When cubic elemental sodium in Im3̄m (initial structure: BCC) is calculated with GGA-PBE, the density of states within about 0.4 eV of the Fermi level is 0.460 states/eV per atom.
We ran LAK on MgZn3 in P63/mmc and found that its density of states within about 0.4 eV of the Fermi level is 0.219 states/eV per atom.